Computed values

rev-vdW-DF2 gives a bilayer of WSSe (S-W-Se from the bottom) on WSe2 sliding from AbA BaB to AbA CbC stacking (stacking order: bottom → top, anions: uppercase, in-plane lattices: strained to match) (remark: not checked against measurements; sensitive to the choice of valence shells) an interlayer binding energy for AbA BaB stacking of 22.73 meV/Å², a barrier height ΔE for sliding out of the AbA BaB registry of 25.21 meV per unit cell, an areal energy barrier for lateral sliding out of the AbA BaB stacking order of 2.731 meV/Å², an activation barrier E_a along the sliding path from AbA CbC stacking of 5.38 meV per unit cell and an ideal interlayer shear strength for sliding from AbA BaB stacking of 589 MPa.

DFT (LDA) gives a 5-layer stack of BN in Ab Bc Ab Ba Ac stacking (bottom-up stacking notation, uppercase anions) (remark: not checked against measurements; the LDA lacks long-range dispersion) a binding energy per interface between layers of 10.25 meV/Å².

DFT (LDA) gives a 5-layer MoSe₂ film in the AbA/BcB/CaC/AbA/BcB configuration (bottom-up stacking notation, uppercase anions) (remark: not checked against measurements; the LDA lacks long-range dispersion) a binding energy per interface between layers of 12.87 meV/Å².

DFT (LDA) gives a parallel-aligned MoS₂ bilayer undergoing in-plane interlayer translation from AbA BcB to AbA CaC registry (in-plane lattice strained +1% along both axes, site letters run upward, cations lowercase and anions uppercase) (remark: not checked against measurements; the LDA lacks long-range dispersion) an interlayer cohesive energy of 13.00 meV/Å².

r²SCAN+rVV10 predicts that 1L-BN on polar 1L-Ga₂Se₃ (α-In₂Se₃ type) (√7×√7 on √3×√3 cells, rotated by 11°, the polar layer strained to fit, the polar layer's dipole away from BN, which lies on its sixfold side) (remark: not checked against measurements) has an interlayer cohesive energy of 14.81 meV/Å², a vertical separation between the closest atomic planes of neighboring layers of 3.460 Å, an electrostatic potential jump across the slab, top minus bottom vacuum of -1.086 V and a polar-layer-to-BN electron transfer per unit area of -6.39 ×10¹² cm⁻².

r²SCAN+rVV10 predicts that a bilayer of H-WSTe (Te-W-S from the bottom) on MoSe2 sliding from AbA BaB to AbA CbC stacking (stacking order: bottom → top, anions: uppercase, in-plane lattices: strained to match) (remark: not checked against measurements) has an interlayer binding energy for AbA BaB stacking of 22.98 meV/Å², a barrier height ΔE for sliding out of the AbA BaB registry of 34.73 meV per unit cell, an areal energy barrier for lateral sliding out of the AbA BaB stacking order of 3.625 meV/Å², an activation barrier E_a along the sliding path from AbA CbC stacking of 1.38 meV per unit cell and an ideal interlayer shear strength for sliding from AbA BaB stacking of 685 MPa.

DFT (LDA) gives a parallel H-MoTe₂ bilayer switching from AbA BcB to AbA CaC stacking by interlayer sliding (in-plane lattice strained +4% along both axes, site letters run upward, cations lowercase and anions uppercase) (remark: not checked against measurements; the LDA lacks long-range dispersion) an interlayer cohesive energy of 15.00 meV/Å².

r²SCAN+rVV10 predicts that a van der Waals stack of 4 WS₂ monolayers arranged as AbA/BcB/CbC/BaB (bottom-up stacking notation, uppercase anions) (remark: not checked against measurements) has a binding energy per interface between layers of 22.34 meV/Å², a change in electrostatic potential from the bottom vacuum to the top vacuum of -108.1 mV and a 2D sheet polarization normal to the plane (positive toward the top) of -0.957 pC/m.

optB86b-vdW gives anti-aligned bilayer HfS₂ under interlayer sliding (initial stacking AbC AcB, final stacking AbC BaC) (in-plane lattice strained +2% along both axes, site letters run upward, cations lowercase and anions uppercase) (remark: not checked against measurements; sensitive to the choice of valence shells) an interlayer cohesive energy of 19.95 meV/Å², a barrier height along the sliding path of 12.30 meV per unit cell, an area-normalized sliding barrier of 1.046 meV/Å² and a maximum shear stress along the interlayer sliding path of 247 MPa.

DFT (LDA) predicts that a 4-layer stack of MoSi2N4 in AbBcBbA BcCaCcB CaAbAaC AbBcBbA stacking (bottom-up stacking notation, uppercase anions) (remark: not checked against measurements; the LDA lacks long-range dispersion) has a binding energy per interface between layers of 9.08 meV/Å².

optB86b-vdW gives an antiparallel bilayer of InSe sliding from AbbA BaaB to AbbA CbbC stacking (sites lettered from the bottom, anions in capitals) (remark: not checked against measurements; sensitive to the choice of valence shells) an interlayer binding energy (in AbbA CbbC stacking) of 19.03 meV/Å², a sliding barrier (out of AbbA CbbC stacking) of 23.80 meV per unit cell, a sliding barrier per area (out of AbbA CbbC stacking) of 1.699 meV/Å², a sliding barrier (out of AbbA BaaB stacking) of 15.88 meV per unit cell and a peak interlayer shear stress (out of AbbA CbbC stacking) of 364 MPa.

r²SCAN+rVV10 predicts that a 5-layer stack of WSe2 in AbA BcB CaC AcA CbC stacking (bottom-up stacking notation, uppercase anions) (remark: not checked against measurements) has a binding energy per interface between layers of 22.05 meV/Å², a change in electrostatic potential from the bottom vacuum to the top vacuum of -144.8 mV and a 2D sheet polarization normal to the plane (positive toward the top) of -1.282 pC/m.

DFT (LDA) predicts that a sliding vdW homobilayer of GaSe (0° twist, initial stacking AbbA BccB, final stacking AbbA CaaC) (bottom-up stacking notation, uppercase anions) (remark: not checked against measurements; the LDA lacks long-range dispersion) has an interlayer cohesive energy of 8.91 meV/Å².

optB86b-vdW predicts that a parallel-stacked heterobilayer of HfS₂ on ZrS₂ switched from AbC AbC to AbC BcA by interlayer sliding (stacking order: bottom → top, anions: uppercase, in-plane lattices: strained to match) (remark: not checked against measurements; sensitive to the choice of valence shells) has an interlayer binding energy (in AbC AbC stacking) of 22.05 meV/Å², a sliding barrier (out of AbC AbC stacking) of 29.39 meV per unit cell, a sliding barrier per area (out of AbC AbC stacking) of 2.572 meV/Å², a sliding barrier (out of AbC BcA stacking) of 2.80 meV per unit cell and a peak interlayer shear stress (out of AbC AbC stacking) of 479 MPa.

optB86b-vdW gives a WS₂ monolayer on a polar CuInP₂Se₆ monolayer (2×2 on 1×1 unit cells, mismatch taken up by the polar layer, its dipole directed away from WS₂, which is on the side opposite the Cu atoms) (remark: not checked against measurements) an interlayer cohesive energy of 20.14 meV/Å², a vertical separation between the closest atomic planes of neighboring layers of 3.360 Å and an electrostatic potential jump across the slab, top minus bottom vacuum of -0.370 V.

optB86b-vdW predicts that anti-aligned bilayer ZrSe₂ under interlayer sliding (initial stacking AbC AcB, final stacking AbC BaC) (in-plane lattice strained +4% along both axes, site letters run upward, cations lowercase and anions uppercase) (remark: not checked against measurements; sensitive to the choice of valence shells) has an interlayer cohesive energy of 19.87 meV/Å², a barrier height along the sliding path of 14.29 meV per unit cell, an area-normalized sliding barrier of 1.077 meV/Å² and a maximum shear stress along the interlayer sliding path of 240 MPa.

optB86b-vdW predicts that a bilayer of α-In2Se3 (fourfold side down) on α-In2Se3 (fourfold side up) sliding from AcBbA BcCaB to AcBbA CaAbC stacking (at -1% biaxial strain, sites lettered from the bottom, anions in capitals) (remark: not checked against measurements; a layer's own planes slip at some shifts, so it may keep its form only by symmetry; sensitive to the choice of valence shells) has an interlayer cohesive energy of 18.85 meV/Å² and a maximum shear stress along the interlayer sliding path of 305 MPa.

optB86b-vdW predicts that 1L-ZrSe₂ on polar 1L-Ga₂Se₃ (α-In₂Se₃ type) (1×1 on 1×1 supercell, polar layer strained to match, polarization pointing away from ZrSe₂, which sits on the sixfold-coordinated side) (remark: not checked against measurements) has an interlayer cohesive energy of 22.53 meV/Å² and a vertical separation between the closest atomic planes of neighboring layers of 3.000 Å.

rev-vdW-DF2 predicts that an antiparallel bilayer of CdI2-type PbCl2 on InSe sliding from AbbA BaC to AbbA CbA stacking (stacking order: bottom → top, anions: uppercase, in-plane lattices: strained to match) (remark: not checked against measurements; sensitive to the choice of valence shells) has an interlayer binding energy (in AbbA CbA stacking) of 12.49 meV/Å², a sliding barrier (out of AbbA CbA stacking) of 18.50 meV per unit cell, a sliding barrier per area (out of AbbA CbA stacking) of 1.270 meV/Å², a sliding barrier (out of AbbA BaC stacking) of 17.66 meV per unit cell and a peak interlayer shear stress (out of AbbA CbA stacking) of 278 MPa.

rev-vdW-DF2 gives a bilayer of WSSe (Se-W-S from the bottom) on MoSSe (S-Mo-Se from the bottom) sliding from AbA BaB to AbA CbC stacking (stacking order: bottom → top, anions: uppercase, in-plane lattices: strained to match) (remark: not checked against measurements; sensitive to the choice of valence shells) an interlayer binding energy for AbA BaB stacking of 23.14 meV/Å², a barrier height ΔE for sliding out of the AbA BaB registry of 31.63 meV per unit cell, an areal energy barrier for lateral sliding out of the AbA BaB stacking order of 3.499 meV/Å², an activation barrier E_a along the sliding path from AbA CbC stacking of 1.84 meV per unit cell and an ideal interlayer shear strength for sliding from AbA BaB stacking of 698 MPa.

rev-vdW-DF2 predicts that a parallel-stacked heterobilayer of HfSe₂ on ZrSe₂ switched from AbC AbC to AbC BcA by interlayer sliding (stacking order: bottom → top, anions: uppercase, in-plane lattices: strained to match) (remark: not checked against measurements; sensitive to the choice of valence shells) has an interlayer binding energy (in AbC AbC stacking) of 20.43 meV/Å², a sliding barrier (out of AbC AbC stacking) of 38.56 meV per unit cell, a sliding barrier per area (out of AbC AbC stacking) of 3.165 meV/Å², a sliding barrier (out of AbC BcA stacking) of 2.28 meV per unit cell and a peak interlayer shear stress (out of AbC AbC stacking) of 554 MPa.

rev-vdW-DF2 gives an antiparallel bilayer of CdI2-type ZnCl2 on H-MoTe2 sliding from AbA BaC to AbA CbA stacking (stacking order: bottom → top, anions: uppercase, in-plane lattices: strained to match) (remark: not checked against measurements; sensitive to the choice of valence shells) an interlayer binding energy for AbA BaC stacking of 16.01 meV/Å², a barrier height ΔE for sliding out of the AbA BaC registry of 13.82 meV per unit cell, an areal energy barrier for lateral sliding out of the AbA BaC stacking order of 1.279 meV/Å², a sliding barrier (out of AbA CbA stacking) of 7.04 meV per unit cell and an ideal interlayer shear strength for sliding from AbA BaC stacking of 285 MPa.

DFT (LDA) gives a three-layer MoS₂/WS₂/MoS₂ vdW heterostack with stacking order AbA-BcB-CbC (lowest layer first) (stacking order: bottom → top, anions: uppercase, in-plane lattices: strained to match) (remark: not checked against measurements; the LDA lacks long-range dispersion) a binding energy per interface between layers of 12.51 meV/Å².

DFT (LDA) gives a 3-layer stack of GaS in AbbA CaaC AccA stacking (bottom-up stacking notation, uppercase anions) (remark: not checked against measurements; the LDA lacks long-range dispersion) a binding energy per interface between layers of 8.47 meV/Å².